* bare Ir(111), C atom (in C5H7O2; bonded to O and 2 C; one of 2 alike) of the adsorbed product of the step Cu(acac)2 → Cu(acac)* + acac*, coverage 0.98 per nm²: r2SCAN+rVV10 (remark: the product may have lower forms) C–O bond length 1.25 Å, C-C bond length (min) 1.47 Å, length of the longest carbon–carbon bond 1.49 Å, z coordinate relative to the highest non-hydrogen atom of the slab without adsorbate 2.6 Å
* bare Mo(110), C atom (bonded to O and 2 C, and to Mo of the surface; one of 2 alike) of intact adsorbed 2,2,6,6-tetramethyl-3,5-heptanedione (enol), coverage 0.65 per nm²: r2SCAN+rVV10 C–O bond length 1.42 Å, C-C bond length (min) 1.46 Å, length of the longest carbon–carbon bond 1.54 Å, length of the C-Mo bond to the substrate 2.18 Å, z coordinate relative to the highest non-hydrogen atom of the slab without adsorbate 2.1 Å
* fluorinated (-111) surface of monoclinic HfO2 with 18.3 F atoms per nm², C atom (bonded to O and W; one of 6 alike) of intact adsorbed W(CO)6, coverage = 0.76/nm2: r2SCAN+rVV10 (remark: the surface is metastable, as it has a lower form; a bond of the surface opens) C–O bond length 1.14 Å, C–W bond length 2.06 Å, z coordinate relative to the highest non-hydrogen atom of the slab without adsorbate 1.8 Å
* amorphous Si3N4 bearing 4.3 NH2 groups and 4.3 NH groups per square nanometer, C atom (in C11H20O2; bonded to O and 2 C, and to N of the surface) of reacted 2,2,6,6-tetramethyl-3,5-heptanedione (enol) (inserted into a surface Si-N bond), coverage = 0.43/nm2: r2SCAN+rVV10 (remark: one small patch, and a learned potential made the glass; the surface is metastable, as it has a lower form; other products may be lower) C–O bond length 1.45 Å, C-C bond length (min) 1.51 Å, length of the longest carbon–carbon bond 1.57 Å, length of the C-N bond to the substrate 1.44 Å, z coordinate relative to the highest non-hydrogen atom of the slab without adsorbate 0.4 Å
* Si(100)-(2×1) with two F atoms per dimer, one at each end, C atom (in C5H2F6O2; bonded to O and 2 C) of reacted hexafluoroacetylacetone (enol) (inserted into a surface Si-Si bond), coverage = 0.85/nm2: r2SCAN+rVV10 (remark: other products may be lower) C–O bond length 1.33 Å, C-C bond length (min) 1.34 Å, length of the longest carbon–carbon bond 1.52 Å, z coordinate relative to the highest non-hydrogen atom of the slab without adsorbate 1.8 Å
* HfZrO4 (Pc, #7), Mg(Hf)–C(O) complex, polar orthorhombic phase, alternating Hf and Zr (001) planes, -1 charge state, 3-fold coordinated O site, C1 symmetry: DFT (r2SCAN) length of the defect's C-O bond 1.405 Å, net spin magnetic moment 1 μB